Simulation summary

[mBJ] tetragonal ZnGeO2 (P4mm), at 1 GPa: effective mass of electrons = 0.43 m₀
[PBE0@PBE] Ga5AlN6 (P3m1), +0.5% uniaxial strain along [11-20]: computed VBM–CBM gap = 4.11 eV
[DFT (PBEsol)] monoclinic Nb3Co3SnGeSi2 (Pm): ρ = 7.676 g/cm^3, mean nearest-neighbor separation = 2.372 Å, length of lattice vector a = 6.107 Å, b = 3.566 Å, lattice parameter c = 6.986 Å, β (conventional cell) = 91.22 degrees
[DFT-LDA] monoclinic FeCoPt2B4 (Pm), +0.8% biaxial strain in the (100) plane: V/N = 9.2 Å^3/atom
[DFT-LDA] trigonal In3Al3PAs5 (P3m1), -3% biaxial strain in the (0001) plane: harmonic mean of the directional hole effective masses = 0.138 m₀, elastic strain energy = 20.89 meV atom⁻¹, mean in-plane normal stress in the tension-positive convention = -4.699 GPa
[EAM (force field)] orthorhombic Fe5Ni3 (C222), -1% biaxial strain in the (001) plane (remark: doubtful: it relaxed to a cell whose proportions differ from the given one's by over 8%): elastic strain energy = 4.150 meV atom⁻¹, mean in-plane normal stress in the tension-positive convention = -6.277 GPa
[PBE+D3(BJ)] monoclinic GeSi2N4 (P21/m), +4.5% shear strain between [010] and [100] (remark: doubtful): effective mass of electrons = 0.51 m₀
[r2SCAN+rVV10] trigonal HfSSe (P-3m1): V/N = 23.7 Å^3/atom
[DFT (PBEsol)] tetragonal BaPbHf2O6 (P4/mmm), +1.6% biaxial strain in the (001) plane, other dimensions held: elastic strain energy = 8.877 meV atom⁻¹, mean in-plane normal stress in the tension-positive convention = 6.392 GPa
[DFT (PBEsol)] cubic titanium orthosilicate (F-43m), started as F-43m: Poisson's ratio νH in the Hill approximation = 0.397, speed of sound (longitudinal, polycrystalline) = 8.935 km/s, shear sound speed (polycrystalline) = 3.689 km/s, Debye temperature ΘD from the average sound velocity = 453.3 K
[GFN1-xTB (tight binding)] rhombohedral SnSi5C6 (R3): bulk modulus = 192 GPa
[DFT-LDA] orthorhombic Ru3Pt (Pmm2) (remark: doubtful: it includes the strain energy of another functional's geometry): ΔHf = 0.07 eV/atom
[DFT (PBE)] tetragonal NiGaZn2 (P4/mmm), +0.5% biaxial strain in the (001) plane (remark: doubtful): mean carrier speed at the Fermi energy = 6.854 10⁵ m/s, elastic strain energy = 0.092 meV atom⁻¹
[DFT (PBE)] tetragonal BST 50/50 (P4/mmm): ΔHf = -3.12 eV/atom
[DFT (PBEsol)] monoclinic RuCo2PdSi8 (P2/m): ΔHf = -0.45 eV/atom
[AM05] trigonal Hg4SSe3 (P3m1), +1.2% biaxial strain in the (0001) plane: elastic strain energy = 2.943 meV atom⁻¹, mean in-plane normal stress in the tension-positive convention = 1.264 GPa
[DFT (PBEsol)] tetragonal La2RuAlO6 (I4/m), +1.5% biaxial strain in the (001) plane, other dimensions held: mean nearest-neighbor separation = 2.031 Å, shortest Ru–X distance (X in the first shell) = 2.017 Å, maximum distance from Ru to its first-shell neighbors = 2.054 Å
[DFT (PBEsol)] Au3CdPb (P3m1), -1% uniaxial strain along [11-20]: length of lattice vector a = 4.626 Å, lattice parameter c = 5.858 Å, ρ = 14.07 g/cm^3, mean nearest-neighbor separation = 2.815 Å, shortest Pb–X distance (X in the first shell) = 2.852 Å, maximum distance from Pb to its first-shell neighbors = 3.496 Å
[SevenNet-0 (machine-learned potential)] tetragonal HfSi2N4 (I-42d): V/N = 10.6 Å^3/atom
[PET-OMat-S (machine-learned potential)] monoclinic Mg5Zn (P2/m): V/N = 21.2 Å^3/atom
[PBE+D3(BJ)] PbSiC2 (P3m1): V/N = 14.3 Å^3/atom
[HSE06@PBE] orthorhombic GeSiO4 (C2221), -1% uniaxial strain along [001]: computed direct gap Eg,dir = 6.136 eV
[DFT (PBE)] tetragonal Ge2STe (P4/mmm): ΔHf = -0.04 eV/atom
[DFT (PBEsol)] hexagonal Ta6AlSnC4 (P-6m2): V/N = 13.5 Å^3/atom